formula; space group; case; method; computed bandgap energy [eV]
BaLa2Ir; R-3m; +1% biaxial strain in the (0001) plane, other dimensions held; AM05; 0.0